{"compound": "CaRhPdAl5", "space_group": "Imm2", "method": "r2SCAN meta-GGA", "maximum ρλ over the transport axes [×10⁻¹⁶ Ω m²]": 17.9}
{"compound": "La2Zn2Ga", "space_group": "C2/m", "method": "r2SCAN meta-GGA", "maximum ρλ over the transport axes [×10⁻¹⁶ Ω m²]": 38.2}
{"compound": "Cu2AuZn", "space_group": "P4/mmm", "method": "r2SCAN meta-GGA", "maximum ρλ over the transport axes [×10⁻¹⁶ Ω m²]": 8.33}
{"compound": "IrBr3Cl", "space_group": "Cc", "method": "r²SCAN+rVV10", "maximum ρλ over the transport axes [×10⁻¹⁶ Ω m²]": 305}
{"compound": "Li3YbSb2", "space_group": "P-3m1", "method": "r2SCAN meta-GGA", "maximum ρλ over the transport axes [×10⁻¹⁶ Ω m²]": 38.9}
{"compound": "WAlSi", "space_group": "Fdd2", "method": "r2SCAN meta-GGA", "maximum ρλ over the transport axes [×10⁻¹⁶ Ω m²]": 19.5}
{"compound": "Y2Ni3B6", "space_group": "Cmmm", "method": "r2SCAN meta-GGA", "maximum ρλ over the transport axes [×10⁻¹⁶ Ω m²]": 24.8, "degree of transport spin polarisation [%]": 9}
{"compound": "Au5Bi6", "space_group": "C2/m", "method": "r²SCAN+rVV10", "maximum ρλ over the transport axes [×10⁻¹⁶ Ω m²]": 19.1}
{"compound": "LaNiSi", "space_group": "P-6m2", "method": "r2SCAN meta-GGA", "maximum ρλ over the transport axes [×10⁻¹⁶ Ω m²]": 36.3}
{"compound": "Ti4V2In3C3", "space_group": "C2/c", "method": "r2SCAN meta-GGA", "maximum ρλ over the transport axes [×10⁻¹⁶ Ω m²]": 44.2}
{"compound": "CaLa6In5", "space_group": "Immm", "method": "r2SCAN meta-GGA", "maximum ρλ over the transport axes [×10⁻¹⁶ Ω m²]": 42.6}
{"compound": "Sr2GaAl2", "space_group": "C2/m", "method": "r2SCAN meta-GGA", "maximum ρλ over the transport axes [×10⁻¹⁶ Ω m²]": 67.2}
{"compound": "Ag8Ga2Al3", "space_group": "C2/m", "method": "r2SCAN meta-GGA", "maximum ρλ over the transport axes [×10⁻¹⁶ Ω m²]": 20.5}
{"compound": "Ca2AuGa3Al4", "space_group": "P-4m2", "method": "r2SCAN meta-GGA", "maximum ρλ over the transport axes [×10⁻¹⁶ Ω m²]": 91.0}
{"compound": "Ca3Pd2Pt7", "space_group": "R-3m", "method": "r2SCAN meta-GGA", "maximum ρλ over the transport axes [×10⁻¹⁶ Ω m²]": 53.4}
{"compound": "Nb2Co3Ir3", "space_group": "Pm", "method": "r2SCAN meta-GGA", "maximum ρλ over the transport axes [×10⁻¹⁶ Ω m²]": 25.2}
{"compound": "SrMnRhGe2", "space_group": "I-4m2", "method": "r2SCAN meta-GGA", "maximum ρλ over the transport axes [×10⁻¹⁶ Ω m²]": 52.1}
{"compound": "La2Pd4GaP3", "space_group": "P-4m2", "method": "r2SCAN meta-GGA", "maximum ρλ over the transport axes [×10⁻¹⁶ Ω m²]": 26.0}
{"compound": "ZrTa2Si", "space_group": "Cmcm", "method": "r2SCAN meta-GGA", "maximum ρλ over the transport axes [×10⁻¹⁶ Ω m²]": 24.1}
{"compound": "LuOsB2", "space_group": "Pnma", "method": "r2SCAN meta-GGA", "maximum ρλ over the transport axes [×10⁻¹⁶ Ω m²]": 33.4}
{"compound": "Ag2AlS3", "space_group": "Imm2", "method": "r2SCAN meta-GGA", "maximum ρλ over the transport axes [×10⁻¹⁶ Ω m²]": 72.4}
{"compound": "La2Pd3InSn4", "space_group": "P-4m2", "method": "r2SCAN meta-GGA", "maximum ρλ over the transport axes [×10⁻¹⁶ Ω m²]": 39.7}
{"compound": "Pd4CuZn5", "space_group": "P4/mmm", "method": "r2SCAN meta-GGA", "maximum ρλ over the transport axes [×10⁻¹⁶ Ω m²]": 12.3}
{"compound": "BaIn2Sn3", "space_group": "C2/m", "method": "r2SCAN meta-GGA", "maximum ρλ over the transport axes [×10⁻¹⁶ Ω m²]": 27.8}
{"compound": "Ba2CuAu3Bi4", "space_group": "P-4m2", "method": "r²SCAN+rVV10", "maximum ρλ over the transport axes [×10⁻¹⁶ Ω m²]": 78.8}
{"compound": "YSc2GaO", "space_group": "P4/mmm", "method": "r2SCAN meta-GGA", "maximum ρλ over the transport axes [×10⁻¹⁶ Ω m²]": 13.4}
{"compound": "Pd9Cu2Sb", "space_group": "P4/mmm", "method": "r2SCAN meta-GGA", "maximum ρλ over the transport axes [×10⁻¹⁶ Ω m²]": 17.9}
{"compound": "ScAg4", "space_group": "I4/m", "method": "r2SCAN meta-GGA", "maximum ρλ over the transport axes [×10⁻¹⁶ Ω m²]": 17.0}
{"compound": "Y3CrAl3Sn2", "space_group": "P-62m", "method": "r2SCAN meta-GGA", "maximum ρλ over the transport axes [×10⁻¹⁶ Ω m²]": 41.2}
{"compound": "Pt7ZnSi2", "space_group": "I4/mmm", "method": "r2SCAN meta-GGA", "maximum ρλ over the transport axes [×10⁻¹⁶ Ω m²]": 17.4}
{"compound": "La4Ni2Ag3", "space_group": "P2/m", "method": "r2SCAN meta-GGA", "maximum ρλ over the transport axes [×10⁻¹⁶ Ω m²]": 25.1}
{"compound": "hexagonal Co2Ge", "space_group": "P6_3/mmc", "method": "r2SCAN meta-GGA", "maximum ρλ over the transport axes [×10⁻¹⁶ Ω m²]": 18.3}